{"formula": "triclinic MnSb2F12", "sg": "P-1", "case": "(011) facet, outermost layer F, subsurface F and F", "xc": "r2SCAN+U+rVV10", "surface energy γ [J/m^2]": 0.31}
{"formula": "monoclinic rubidium copper trichloride", "sg": "C2/c", "case": "(110) facet, outermost layer RbCl, subsurface Rb", "xc": "r²SCAN", "surface energy γ [J/m^2]": 0.13}
{"formula": "orthorhombic Ba-Pt-In compound Ba3Pt4In4", "sg": "Immm", "case": "(011) facet, outermost layer Ba, subsurface In and Pt", "xc": "r²SCAN", "surface energy γ [J/m^2]": 0.62}
{"formula": "trigonal strontium tantalum oxide Sr5Ta4O15", "sg": "P-3c1", "case": "(10-10) facet, outermost layer O, subsurface Sr2TaO2", "xc": "r²SCAN", "surface energy γ [J/m^2]": 1.24}